PBEsol run on monoclinic CsP2 (P2_1/m, monoclinic) finished: density = 3.03 g/cm³, states at Fermi level = 0.22 per eV per atom
r2SCAN run on MnS2 (Pnnm) finished: formation energy = -0.7 eV per atom; vs measured: MnS2 (hauerite, Pa-3): formation enthalpy = -223.8 kJ/mol (298 K)